First-principles data

At the harmonic transition-state theory on RPBE//rev-vdW-DF2 level, Si3H8* → SiH3SiH2SiH2* + H* on NiSi(111) (Ni/Si-terminated) with 0.6 nm⁻² of preadsorbed 1,4-diisopropyl-1,4-diazabutadiene (1.54 nm² cell, iPr-dad: 1,4-diisopropyl-1,4-diazabutadiene) (remark: an adsorbed state may be short-lived; getting through the layer probably has a higher barrier; no saddle, as the path falls straight to the products; the reactant is unbound in this method, so this means little) shows a log10 of the forward rate constant in s⁻¹ (200 °C) of 10.3, a log10 of the forward rate constant in s⁻¹ (300 °C) of 10.5 and a log10 of the forward rate constant in s⁻¹ (400 °C) of 10.6.
At the r2SCAN+rVV10 level, FE HfO2(001) (Pca2_1) between Co-terminated CoSi2(001) plates with no voltage across them (8 cation planes thick, fluorite-type CoSi2 strained to fit the film, abrupt single-domain model, polarization counted from cubic fluorite, polarized from bottom to top, with one O moved from the film's outermost layer into the electrode at the top interface, one per 52 Å², neutral cell, planes counted from the interface that the polarization points away from) (remark: not checked against measurements; the electrode is strained by up to 5.6%) shows an out-of-plane polar cation-anion offset in cation plane 2 of 0.34 Å, an out-of-plane polar cation-anion offset in cation plane 3 of 0.34 Å, an out-of-plane polar cation-anion offset in cation plane 4 of 0.34 Å, an out-of-plane polar cation-anion offset in cation plane 5 of 0.35 Å, an out-of-plane polar cation-anion offset in cation plane 6 of 0.36 Å and an out-of-plane polar cation-anion offset in cation plane 7 of 0.38 Å.
According to PBEsol on r2SCAN+rVV10 geometries, perovskite (BaTiO3)_8 containing 1 Ba-site La and 1 O-site N (lowest-energy configuration found, zero stress, space group Cm, pseudocubic axes with a ≤ b ≤ c) (remark: this method missed its lab check) has an optical permittivity along a of 6.32, an optical permittivity along b of 6.32 and an optical permittivity along c of 6.24.
At the r2SCAN+rVV10 level, the reaction SiH2Cl2 → SiH2Cl* + Cl* (dissociative adsorption) on bare wurtzite ZnO(10-10) (slab area 1.34 nm² per cell) (remark: includes a rearrangement of the surface) shows a zero-point correction to the adsorption energy before reaction of 0.04 eV.
At the LAK on r2SCAN geometries level, a Ga atom (bonded to 4 O; 3.14 Å from the defect) at an O vacancy holding two H (charge +2; as one H on metal and a hydroxyl; the missing O was bonded to 2 Ga and 1 Zn; nearest metals Zn at 1.7 Å, Ga at 1.8 Å, Ga at 3.1 Å, Ga at 3.3 Å and Ga at 3.3 Å) in amorphous Ga-Zn oxide (Ga:Zn = 2:1) (remark: such values missed their lab check; a learned potential made the glass; includes a lasting rearrangement of the glass) shows a quadrupole coupling C_Q of ⁷¹Ga of 14.2 MHz.
At the r2SCAN molecular dynamics level, the recoil ejection of WF from the surface of initially clean W(110) with 3.5 F atoms added per nm² (WF with its shared ligands kicked outward normal to the surface, its W bonded to 10 surface W atoms and its F atoms making 1 bonds to surface W, W 1.57 Å under the uppermost atom, 0.85 nm², 0 K, one run at 11.69 eV recoil) shows a magnetic moment within the WF's atomic spheres (at 177.03 fs) of 3.74 μB and a magnetic moment within the WF's atomic spheres (at 239.14 fs) of 3.92 μB.
At the r2SCAN+rVV10 level, an F atom (in F4HO2W; bonded to W; accepting 2 H bonds from O; one of 4 alike) of the adsorbed product of the step O-WF5* + H2O2 → O-WF4(OOH)* + HF (earlier: WF6 binds at O-H and loses F as HF) on α-cristobalite SiO2(101) with 4.9 single silanols per nm² (coverage 0.61 per nm²) (remark: the product may have lower forms) shows a bond length F-W of 1.92 Å, a shortest hydrogen-bond length from H to its acceptor (accepted from O) of 1.78 Å and a height above the adsorbate-free surface's top heavy atom of 1.1 Å.
According to r2SCAN+rVV10, a Si atom (in Cl3Si; bonded to 3 Cl, and to Cu of the surface) of reacted SiCl4 (split into Cl3Si (on Cu) and Cl (on Cu)) on clean Cu(100) surface (areal coverage of 0.99 per square nanometer) (remark: other products may be lower) has a shortest bond length Si-Cl of 2.06 Å, a longest bond length Si-Cl of 2.15 Å, a bond length Si-Cu (to the surface) of 2.21 Å and a height above the adsorbate-free surface's top heavy atom of 2.1 Å.
According to r2SCAN, a Ga atom (bonded to 4 O at 1.83 to 1.89 Å) in amorphous In-Ga-Zn oxide (In:Ga:Zn = 3:2:1) (defect-free, quenched sample 3) (remark: such values missed their lab check; a learned potential made the glass) has a quadrupole coupling C_Q of ⁷¹Ga of -16.8 MHz and a field-gradient asymmetry η of 0.83.
At the PBE0-D3(BJ)//ωB97X-D3(BJ) level, the gas-phase protolysis YCp3 + HI → YCp2I + CpH (remark: the same calculation in ωB97M-V missed its lab check on transition metals' reaction enthalpies) shows a reaction enthalpy at 298 K of -54.0 kJ/mol.
At the r2SCAN level, a pair made of substitutional C on the O site and substitutional C on the O site in α-Al2O3 [R-3c, no. 167] (charge 0, C1 symmetry, atom: one of the defect's two C, with 1 C and 3 Al as neighbours) shows an on-site force constant (stiffest axis, with all other atoms held) of 34.8 eV/Å², an on-site force constant (middle axis, with all other atoms held) of 21.5 eV/Å² and an on-site force constant (softest axis, with all other atoms held) of 17.3 eV/Å².
At the PBE0-D3(BJ)/SMD//B3LYP-D4 level, OH⁻-induced Si–Si bond breaking in water at a SiH-Si vertex of the H-passivated Si10 cage mimicking Si(111) (plus 3 explicit H2O, etchant conc. 1 M, proceeding associatively) (remark: this method missed its lab check; no saddle was found, so a constrained structure stands in for it; in ωB97M-V/SMD it lies below a neighboring minimum, so is no barrier from that side) shows a Gibbs energy of the second transition state relative to the separated reactants (Si-Si breaks, 25 °C) of 30.9 kJ/mol.
At the RPBE//r2SCAN+rVV10 level, the etch step *InCl + Cl2(g) → *InCl-Cl + Cl (on 1 As), where Cl is shared with In (Cl2 splitting its Cl-Cl bond; once the site has reacted with 1 Cl2) on adsorbate-free InAs(110) (1.57 nm^2 surface supercell) (remark: not checked against measurements; other bonds change too) shows an energy of the same dissociation (from the separated reactants to its lowest product found, which may be bonded otherwise than in the equation) of -1.72 eV.
According to rev-vdW-DF2, an ordered monolayer of the amine C4H11N (R-NH2 → RNH2*, R = butyl) on bare Ir(111) surface (Γ = 5.24 molecules nm⁻², 1/cell) (remark: this kind of calculation missed its lab check; such changes were mostly too negative) has a change in work function on coating of -3.65 eV.
According to RPBE on r2SCAN geometries, substitutional Bi on the Al site in TiAlN2 [I41/amd, no. 141] (atomically ordered alloy) (remark: not checked against measurements) has a solution energy (against bulk Bi and bulk Al) of 8.22 eV.
According to LAK on r2SCAN geometries, a Ga atom (bonded to 4 O; 3.48 Å from the defect) at an O vacancy holding one H (charge -1; as H on metal; the missing O was bonded to 3 Ga; nearest metals Ga at 1.6 Å, Ga at 1.7 Å, Ga at 2.2 Å, Ga at 3.2 Å and Ga at 3.3 Å) in amorphous oxide of Ga and Zn in the atomic ratio 5:1 (remark: such values missed their lab check; a learned potential made the glass; metals trap two of the electrons) has a quadrupole coupling C_Q of ⁷¹Ga of 18.6 MHz.